DFT results

r²SCAN gives monoclinic Nb₅Ru₆Ga (C2/m) a n(Ga 4p) per atom summed over filled states of 2.3 and a normalized first moment of the occupied Ga 4p projected density of states about E_F of -3.91 eV.

r²SCAN+rVV10 predicts that triclinic C₆H₉F₆NdO₉ (P1̄) has a n(Nd 5d) per atom summed over filled states of 1.1, a mean energy of the filled neodymium 5d states measured from the valence band edge of -3.66 eV, a n(H 1s) per atom summed over filled states of 0.4, a mean energy of the filled hydrogen 1s states measured from the valence band edge of -5.84 eV, a n(C 2p) per atom summed over filled states of 1.8 and a mean energy of the filled carbon 2p states measured from the valence band edge of -5.98 eV.

r²SCAN predicts that rhombohedral RbIO₃ (R3m) has a n(Rb 4p) per atom summed over filled states of 6.0, a mean energy of the filled rubidium 4p states measured from the valence band edge of -8.95 eV, a n(I 5p) per atom summed over filled states of 2.2, a mean energy of the filled iodine 5p states measured from the valence band edge of -5.00 eV, a n(O 2p) per atom summed over filled states of 5.0 and a mean energy of the filled oxygen 2p states measured from the valence band edge of -2.20 eV.

r²SCAN predicts that hexagonal TiRuP (P6̄2m) has a n(Ti 3d) per atom summed over filled states of 2.9, a normalized first moment of the occupied Ti 3d projected density of states about E_F of -2.49 eV, a n(Ru 4d) per atom summed over filled states of 7.3, a normalized first moment of the occupied Ru 4d projected density of states about E_F of -3.16 eV, a n(P 3p) per atom summed over filled states of 3.6 and a normalized first moment of the occupied P 3p projected density of states about E_F of -5.24 eV.

r²SCAN+U predicts that trigonal GdCrIrO₆ (P3̄1c) has a n(Ir 5d) per atom summed over filled states of 6.2, a mean energy of the filled iridium 5d states measured from the valence band edge of -4.89 eV, a n(O 2p) per atom summed over filled states of 4.8 and a mean energy of the filled oxygen 2p states measured from the valence band edge of -3.60 eV.

r²SCAN predicts that tetragonal NaLiO (P4/nmm) has a n(O 2p) per atom summed over filled states of 5.5 and a mean energy of the filled oxygen 2p states measured from the valence band edge of -1.01 eV.

r²SCAN predicts that orthorhombic MgFeP (Pnma) has a n(Fe 3d) per atom summed over filled states of 6.9, a normalized first moment of the occupied Fe 3d projected density of states about E_F of -2.80 eV, a n(P 3p) per atom summed over filled states of 4.5 and a normalized first moment of the occupied P 3p projected density of states about E_F of -4.46 eV.

r²SCAN+U gives orthorhombic Y₂CrRuO₇ (Imma) a n(Y 4d) per atom summed over filled states of 1.1, a normalized first moment of the occupied Y 4d projected density of states about E_F of -4.30 eV, a n(Cr 3d) per atom summed over filled states of 4.0, a normalized first moment of the occupied Cr 3d projected density of states about E_F of -2.50 eV, a n(Ru 4d) per atom summed over filled states of 5.6 and a normalized first moment of the occupied Ru 4d projected density of states about E_F of -4.84 eV.

r²SCAN predicts that orthorhombic Ta₅Ga₁₃ (Cmmm) has a n(Ta 5d) per atom summed over filled states of 4.3, a normalized first moment of the occupied Ta 5d projected density of states about E_F of -2.50 eV, a n(Ga 4s) per atom summed over filled states of 1.0, a normalized first moment of the occupied Ga 4s projected density of states about E_F of -6.94 eV, a n(Ga 4p) per atom summed over filled states of 2.1 and a normalized first moment of the occupied Ga 4p projected density of states about E_F of -4.25 eV.

r²SCAN+rVV10 gives monoclinic C₁₁H₁₇CoNO₇S₂ (C2/c) a n(C 2p) per atom summed over filled states of 2.7, a mean energy of the filled carbon 2p states measured from the valence band edge of -6.26 eV, a n(O 2p) per atom summed over filled states of 4.8, a mean energy of the filled oxygen 2p states measured from the valence band edge of -4.66 eV, a n(S 3p) per atom summed over filled states of 2.7 and a mean energy of the filled sulfur 3p states measured from the valence band edge of -5.82 eV.

r²SCAN+rVV10 predicts that orthorhombic La₃AgN (Cmcm) has a n(La 5d) per atom summed over filled states of 2.0, a normalized first moment of the occupied La 5d projected density of states about E_F of -1.61 eV, a n(La 4f) per atom summed over filled states of 0.1, a normalized first moment of the occupied La 4f projected density of states about E_F of -1.84 eV, a n(Ag 4d) per atom summed over filled states of 9.7 and a normalized first moment of the occupied Ag 4d projected density of states about E_F of -5.05 eV.

r²SCAN+U+rVV10 gives trigonal Rb₂LiCoBr₆ (P3̄m1) a n(Rb 4p) per atom summed over filled states of 6.0, a mean energy of the filled rubidium 4p states measured from the valence band edge of -9.47 eV, a n(Co 3d) per atom summed over filled states of 7.1, a mean energy of the filled cobalt 3d states measured from the valence band edge of -4.60 eV, a n(Br 4p) per atom summed over filled states of 5.6 and a mean energy of the filled bromine 4p states measured from the valence band edge of -1.53 eV.

r²SCAN gives YNiGa2Al2 (Cmcm) a n(Ga 4p) per atom summed over filled states of 2.1, a normalized first moment of the occupied Ga 4p projected density of states about E_F of -3.40 eV, a n(Al 3p) per atom summed over filled states of 2.2 and a normalized first moment of the occupied Al 3p projected density of states about E_F of -3.70 eV.

r²SCAN+rVV10 gives orthorhombic Bi₂In₃S₇ (Cmc2₁) a n(S 3p) per atom summed over filled states of 4.6 and a normalized first moment of the occupied S 3p projected density of states about E_F of -4.08 eV.

r²SCAN+U+rVV10 gives RbAg2MnBr6 (P1) a n(Br 4p) per atom summed over filled states of 5.5 and a normalized first moment of the occupied Br 4p projected density of states about E_F of -2.33 eV.

r²SCAN+rVV10 gives BaBi3 (Cmcm) a n(Ba 5p) per atom summed over filled states of 6.0, a normalized first moment of the occupied Ba 5p projected density of states about E_F of -14.14 eV, a n(Bi 6s) per atom summed over filled states of 1.9, a normalized first moment of the occupied Bi 6s projected density of states about E_F of -10.91 eV, a n(Bi 6p) per atom summed over filled states of 3.5 and a normalized first moment of the occupied Bi 6p projected density of states about E_F of -2.52 eV.

r²SCAN predicts that orthorhombic CaLaPdGa (Amm2) has a n(La 5d) per atom summed over filled states of 2.2, a normalized first moment of the occupied La 5d projected density of states about E_F of -1.81 eV, a n(La 4f) per atom summed over filled states of 0.2, a normalized first moment of the occupied La 4f projected density of states about E_F of -1.60 eV, a n(Pd 4d) per atom summed over filled states of 9.3 and a normalized first moment of the occupied Pd 4d projected density of states about E_F of -3.28 eV.

r²SCAN+rVV10 gives La2AuTe (Cmcm) a n(Te 5s) per atom summed over filled states of 1.6, a normalized first moment of the occupied Te 5s projected density of states about E_F of -12.05 eV, a n(Te 5p) per atom summed over filled states of 4.3 and a normalized first moment of the occupied Te 5p projected density of states about E_F of -3.79 eV.

r²SCAN gives monoclinic La₂PdPt (P2₁/m) a n(Pt 5d) per atom summed over filled states of 8.9 and a normalized first moment of the occupied Pt 5d projected density of states about E_F of -3.50 eV.

r²SCAN+rVV10 gives C16H11N5S2 (P-1) a n(C 2p) per atom summed over filled states of 2.7, a mean energy of the filled carbon 2p states measured from the valence band edge of -5.18 eV, a n(H 1s) per atom summed over filled states of 0.7, a mean energy of the filled hydrogen 1s states measured from the valence band edge of -6.27 eV, a n(N 2p) per atom summed over filled states of 3.5 and a mean energy of the filled nitrogen 2p states measured from the valence band edge of -4.51 eV.

r²SCAN predicts that Cu2Au5Al2 (P1) has a n(Cu 3d) per atom summed over filled states of 9.8, a normalized first moment of the occupied Cu 3d projected density of states about E_F of -2.73 eV, a n(Au 5d) per atom summed over filled states of 9.7, a normalized first moment of the occupied Au 5d projected density of states about E_F of -5.20 eV, a n(Al 3p) per atom summed over filled states of 2.5 and a normalized first moment of the occupied Al 3p projected density of states about E_F of -4.59 eV.

r²SCAN+rVV10 predicts that Te3SeO8 (P-1) has a n(Te 5s) per atom summed over filled states of 1.5, a mean energy of the filled tellurium 5s states measured from the valence band edge of -8.48 eV, a n(Te 5p) per atom summed over filled states of 1.8, a mean energy of the filled tellurium 5p states measured from the valence band edge of -4.96 eV, a n(Se 4p) per atom summed over filled states of 2.1 and a mean energy of the filled selenium 4p states measured from the valence band edge of -4.86 eV.

r²SCAN gives orthorhombic Mn₅Fe₅Si₂C₂ (Cmcm) a n(C 2p) per atom summed over filled states of 3.5 and a normalized first moment of the occupied C 2p projected density of states about E_F of -5.40 eV.

r²SCAN predicts that Ca2Cu3AuGa4 (P-4m2) has a n(Cu 3d) per atom summed over filled states of 9.7, a normalized first moment of the occupied Cu 3d projected density of states about E_F of -3.30 eV, a n(Au 5d) per atom summed over filled states of 9.6, a normalized first moment of the occupied Au 5d projected density of states about E_F of -5.29 eV, a n(Ga 4s) per atom summed over filled states of 1.4 and a normalized first moment of the occupied Ga 4s projected density of states about E_F of -6.38 eV.

r²SCAN gives HoWO4Cl (C2/m) a n(Ho 5d) per atom summed over filled states of 1.2, a mean energy of the filled holmium 5d states measured from the valence band edge of -3.31 eV, a n(W 5d) per atom summed over filled states of 3.1, a mean energy of the filled tungsten 5d states measured from the valence band edge of -4.58 eV, a n(O 2p) per atom summed over filled states of 4.8 and a mean energy of the filled oxygen 2p states measured from the valence band edge of -3.04 eV.

r²SCAN+rVV10 predicts that triclinic P₂N₇H₁₂Cl (P1̄) has a n(Cl 3p) per atom summed over filled states of 5.7 and a mean energy of the filled chlorine 3p states measured from the valence band edge of -0.89 eV.

r²SCAN+rVV10 predicts that monoclinic Na₂Pb₃NpSe₆ (C2/m) has a n(Se 4p) per atom summed over filled states of 4.7 and a mean energy of the filled selenium 4p states measured from the valence band edge of -2.04 eV.

r²SCAN predicts that stannite-type Cu₂FeSnSe₄ has a n(Cu 3d) per atom summed over filled states of 9.8, a mean energy of the filled copper 3d states measured from the valence band edge of -2.02 eV, a n(Fe 3d) per atom summed over filled states of 6.4, a mean energy of the filled iron 3d states measured from the valence band edge of -3.18 eV, a n(Sn 5s) per atom summed over filled states of 1.4 and a mean energy of the filled tin 5s states measured from the valence band edge of -8.23 eV.

r²SCAN gives orthorhombic La₃Mg₄Ga₄ (Immm) a n(Ga 4p) per atom summed over filled states of 2.9 and a normalized first moment of the occupied Ga 4p projected density of states about E_F of -1.47 eV.

r²SCAN predicts that orthorhombic Cu₃Ag (Imma) has a n(Cu 3d) per atom summed over filled states of 9.8, a normalized first moment of the occupied Cu 3d projected density of states about E_F of -2.81 eV, a n(Ag 4d) per atom summed over filled states of 9.8 and a normalized first moment of the occupied Ag 4d projected density of states about E_F of -5.30 eV.

r²SCAN predicts that tetragonal MnPd₁₅Sb₄ (P4/mmm) has a n(Sb 5p) per atom summed over filled states of 3.0 and a normalized first moment of the occupied Sb 5p projected density of states about E_F of -5.07 eV.

r²SCAN gives CrCoGe (P63/mmc) a n(Ge 4p) per atom summed over filled states of 3.1 and a normalized first moment of the occupied Ge 4p projected density of states about E_F of -4.33 eV.